DFT results

- graphite(0001), one impact of a neutral 5 eV Ar atom, incident at 45° from the normal, on a line that passes 1.42 Å from C at the top and 0.43 Å from C at the top, slab at 0 K, depths below the host's highest atom, negative above it: r2SCAN molecular dynamics (remark: the total energy wasn't well conserved; one trajectory, not a mean) E_kin,proj(t = 98.8 fs) 2.63 eV, E_kin,proj(t = 117 fs) 2.70 eV, E_kin,proj(t = 135.2 fs) 2.72 eV, E_kin,proj(t = 153.3 fs) 2.72 eV, E_kin,proj(t = 171.5 fs) 2.71 eV
- bare Pt(111) surface, one impact of a neutral 6.8 eV Xe atom, incidence angle 30° from the surface normal, impact parameters 1.34 and 1.09 Å to two top-layer Pt atoms, slab at 0 K, depth measured from the topmost host atom, positive inward: r2SCAN molecular dynamics (remark: one trajectory, not a mean) E_kin,proj(t = 1.3 fs) 6.86 eV, E_kin,proj(t = 24 fs) 6.91 eV, E_kin,proj(t = 44.4 fs) 6.91 eV, E_kin,proj(t = 64.9 fs) 6.56 eV, E_kin,proj(t = 87.4 fs) 3.67 eV, E_kin,proj(t = 93 fs) 2.89 eV
- bare (-111)-oriented monoclinic HfO2 surface, one impact of a neutral 25 eV H atom, normal incidence, impact parameters 0.80 Å to O (1.2 Å deep) and 1.59 Å to Hf (1.2 Å deep), slab at 0 K, depth measured from the topmost host atom, positive inward: r2SCAN molecular dynamics (remark: one trajectory, not a mean) E_kin,proj(t = 31.6 fs) 23.57 eV
- rearranged form of amorphous SiO2 with F, one impact of a neutral 25 eV H atom, incident along the normal, aimed at a point 0.1 Å from the highest Si atom, on a line that passes 0.89 Å from F 0.8 Å above the top and 0.10 Å from Si 0.4 Å below the top, slab at 0 K, depths below the host's highest atom, negative above it: r2SCAN molecular dynamics (remark: one trajectory, not a mean; a learned potential made the glass) E_kin,proj(t = 0.1 fs) 25.01 eV, E_kin,proj(t = 1 fs) 24.97 eV, E_kin,proj(t = 2 fs) 24.66 eV, E_kin,proj(t = 2.9 fs) 23.34 eV, E_kin,proj(t = 3.8 fs) 20.39 eV, E_kin,proj(t = 4.9 fs) 11.40 eV
- Si(100)-(2×1):Br with one Br per dimer Si atom, one impact of a neutral 15 eV Ar atom, incident along the normal, aimed at a point 0.1 Å from the highest atom, which is Br, on a line that passes 0.10 Å from Br 2.1 Å above the top and 0.70 Å from Si at the top, slab at 0 K, depths below the host's highest atom, negative above it: r2SCAN molecular dynamics (remark: one trajectory, not a mean) E_kin,proj(t = 1.3 fs) 15.01 eV, E_kin,proj(t = 8.9 fs) 14.98 eV, E_kin,proj(t = 16.6 fs) 14.38 eV, E_kin,proj(t = 24.8 fs) 9.89 eV, E_kin,proj(t = 33 fs) 0.80 eV, E_kin,proj(t = 48.1 fs) 2.60 eV
- bare W(100) surface, one impact of a neutral 8 eV He atom, incidence: normal, impact parameters: 0.53 Å (first-layer W) and 1.73 Å (W, 1.5 Å deep), slab temperature: 0 K, depth origin: topmost host atom, positive downward: r2SCAN molecular dynamics (remark: one trajectory, not a mean) E_kin,proj(t = 20.3 fs) 6.81 eV, E_kin,proj(t = 23.9 fs) 7.15 eV, E_kin,proj(t = 27.4 fs) 7.39 eV, E_kin,proj(t = 30.8 fs) 7.50 eV, E_kin,proj(t = 34.2 fs) 7.54 eV
- bare Cu(111) surface, one impact of a neutral 15 eV Ar atom, normal impact, aim point at in-plane distances of 0.71 and 1.90 Å from two outermost-layer Cu atoms, sample at 0 K, depths referenced to the topmost host atom, negative outward: r2SCAN molecular dynamics (remark: one trajectory, not a mean) E_kin,proj(t = 53 fs) 2.24 eV, E_kin,proj(t = 70.6 fs) 3.08 eV, E_kin,proj(t = 86.8 fs) 3.59 eV, E_kin,proj(t = 102.3 fs) 3.75 eV, E_kin,proj(t = 117.5 fs) 3.79 eV, E_kin,proj(t = 132.7 fs) 3.79 eV